- Zn, (101̄0) thin film, about 12 Å thick, with Ga for the outermost Zn: LDA work function 4.15 eV
- FeSi-type CoSi, (001) facet, 6.7 Å film: RPBE work function 4.43 eV [measured: CoSi (P213): work function = 4.87 eV (polycrystal)]
- orthorhombic Fe₂CoNiB₂ [Fmm2, #42], (110) facet, 7.1 Å film: r²SCAN work function 4.40 eV
- AuGa [Pnma], (001) surface, 9.7 Å film: PBE work function 4.26 eV